Computed values

PbSn(BO3)2 in #148; r²SCAN; theoretical density: 6.08 g/cm3; energy above the convex hull of competing phases: -2 meV per atom; E_coh: 5.70 eV per atom
RbCu4S4 in #164; PBE; theoretical density: 4.54 g/cm3; energy above the convex hull of competing phases: 35 meV per atom; E_coh: 3.38 eV per atom; total density of states (TDOS) at E_F: 0.27 per eV per atom